Calculated properties

a mean-field microkinetic model on rev-vdW-DF2 (worse than guessing on published processes) predicts that thermal ALD of TiN on N/Ti-terminated TiN(100) from Ti(CH3)2Cp2, then H2, then NH3 (doses: 10 Pa for 2 s then 100 Pa for 10 s then 100 Pa for 10 s, with 5 s purges) (remark: this model missed its lab check; the model lacks some of a nitride's states, so a lack of growth may be false; the model has no sink for the precursor's carbon, so any that stays limits growth; self-limited growth, with solid C favoured) has a net N growth per cycle at 300 °C of 0.34 atoms/nm², a net Ti growth per cycle at 300 °C of 0.34 atoms/nm², a net N growth per cycle at 400 °C of 2.4 atoms/nm² and a net Ti growth per cycle at 400 °C of 2.4 atoms/nm².